First-principles data

crystal & space group & case & method & remark & result \\
\hline
Zn2SnO4 & P4122 & Cl on O's site, on the 8d site with 3 Zn + 1 Sn neighbours at a mean 2.04 Å & r²SCAN & - & Bader charge of the Cl atom (defect charge +1) -0.63 e \\
dried amorphous SiO$_{2}$ with 1.4 × 10¹⁴ free OH/cm² and strained, exposed surface Si & - & reaction Si3H8 → SiH2(SiH3)* + SiH3* (opening one of the surface's Si-O bonds), 1.45 nm² cell, gas at 10 Pa & transition-state theory on ωB97M-V//r2SCAN+rVV10 & r2SCAN+rVV10 missed its lab check on sticking probabilities; one patch of a glass that a learned potential made; the slab has a lower form; with estimated vibrations & log10 of the net rate per site in s⁻¹, ignoring competing reactions (150 °C) -9.4; log10 of the net rate per site in s⁻¹, ignoring competing reactions (250 °C) -7.9; log10 of the net rate per site in s⁻¹, ignoring competing reactions (350 °C) -6.8; log10 of the net rate per site in s⁻¹, ignoring competing reactions (450 °C) -6.0 \\